Task: estimate the r²SCAN result for MoB2 (R-3m).
Answer: net spin moment 0.00 μB/atom